First-principles data

(10-10) hexagonal NbSi2 surface, top layer half a plane of Nb, then 2 Si
functional: r2SCAN
outward shift δz of outer Nb atoms with respect to mid-slab: -0.27 Å

(010) ZrTaO4 surface in P2_1/c, #14, top layer O, then O and ZrTa
functional: r2SCAN
outward shift δz of outer O atoms with respect to mid-slab: -0.01 Å

(110) PuSn3 surface in Pm-3m, #221, top layer half a plane of Sn, then PuSn
functional: r2SCAN
outward shift δz of outer Sn atoms with respect to mid-slab: -0.12 Å

(112) La2Ni4GaP3 surface in P-4m2, #115, top layer NiP, then La2Ni2GaP
functional: r2SCAN
outward shift δz of outer Ni atoms with respect to mid-slab: -0.38 Å
outward shift δz of outer P atoms with respect to mid-slab: -0.19 Å

(11-1) PdAu2F8 surface in P2_1/c, #14, top layer half a plane of F, then F (out of AuF), Au (out of AuF), half a plane of F and F
functional: r2SCAN
outward shift δz of outer F atoms with respect to mid-slab: -0.22 Å

(10-10) SmCuSi surface in P6_3/mmc, #194, top layer half a plane of Sm, then CuSi
functional: r2SCAN
outward shift δz of outer Sm atoms with respect to mid-slab: -0.09 Å

(10-10) CsV3O6(SeO3)2 surface in P6_3, #173, top layer O, then half a plane of O, half a plane of O and CsVSe
functional: r2SCAN
outward shift δz of outer O atoms with respect to mid-slab: 0.03 Å

(0001) BaAuP surface in P6_3/mmc, #194, top layer half a plane of AuP, then Ba
functional: r2SCAN+rVV10
outward shift δz of outer Au atoms with respect to mid-slab: -0.03 Å
outward shift δz of outer P atoms with respect to mid-slab: -0.36 Å

YPt2 in Fd-3m, (111) surface, ending in half a plane of Pt over Y
functional: r2SCAN
outward shift δz of outer Pt atoms with respect to mid-slab: -0.06 Å

(100) ScIrGe surface in Pnma, #62, top layer Sc, then Ir
functional: r2SCAN
outward shift δz of outer Sc atoms with respect to mid-slab: -0.31 Å

BaLa2PtO5 in P4/mbm, (101) surface, ending in La over 2 O
functional: r2SCAN
outward shift δz of outer La atoms with respect to mid-slab: -0.18 Å

(100) Ru2AlSn surface in Fm-3m, #225, top layer half a plane of Ru, then AlSn
functional: r2SCAN
outward shift δz of outer Ru atoms with respect to mid-slab: -0.23 Å

(111) L12 ZrPt3 surface, top layer ZrPt3, then ZrPt3
functional: r2SCAN
outward shift δz of outer Zr atoms with respect to mid-slab: -0.07 Å
outward shift δz of outer Pt atoms with respect to mid-slab: -0.01 Å

(10-10) langasite-type Ca3Al3NbSi2O14 surface, top layer O, then Ca
functional: r2SCAN
outward shift δz of outer O atoms with respect to mid-slab: -0.10 Å

(11-1) HfSi2O6 surface in C2/c, #15, top layer O, then Si
functional: r2SCAN
outward shift δz of outer O atoms with respect to mid-slab: -0.18 Å

(100) AlCrSbO6 surface in P4_2nm, #102, top layer 3 O, then AlCrSb
functional: r2SCAN+U
outward shift δz of outer O atoms with respect to mid-slab: 0.10 Å

LaCoAsN in P4/nmm, (101) surface, ending in AsN over Co
functional: r2SCAN
outward shift δz of outer N atoms with respect to mid-slab: -0.55 Å
outward shift δz of outer As atoms with respect to mid-slab: 0.05 Å

(101) BaMgSi surface in P4/nmm, #129, top layer Ba, then Mg
functional: r2SCAN
outward shift δz of outer Ba atoms with respect to mid-slab: -0.10 Å

alpha-NiMoO4 in C2/m, (11-1) surface, ending in 2 O over O
functional: r2SCAN+U
outward shift δz of outer O atoms with respect to mid-slab: -0.07 Å

YPdGe in Imm2, (100) surface, ending in YPdGe over YPdGe
functional: r2SCAN
outward shift δz of outer Y atoms with respect to mid-slab: -0.14 Å

(111) Sr2GeO4 surface in Fddd, #70, top layer Sr, then O
functional: r2SCAN
outward shift δz of outer Sr atoms with respect to mid-slab: -0.12 Å

(021) CoPt3O6 surface in Cmmm, #65, top layer 2 O, then O
functional: r2SCAN+U
outward shift δz of outer O atoms with respect to mid-slab: 0.02 Å

(011) Li2CuO2 surface in Immm, #71, top layer Li, then O
functional: r2SCAN
outward shift δz of outer Li atoms with respect to mid-slab: -0.12 Å

(0001) RbW3Cl9 surface in P-3, #147, top layer Rb, then 6 Cl
functional: r2SCAN+U
outward shift δz of outer Rb atoms with respect to mid-slab: -1.05 Å